DFT results

formula	space group	system	theory	hole conductivity effective mass (directional harmonic mean) [m_0]
monoclinic Al2GaBN4	#6	-	GGA-PBE	0.691
rhombohedral HgCaMg2O4	#160	at a pressure of 5 GPa	r²SCAN+D3(BJ)	1.545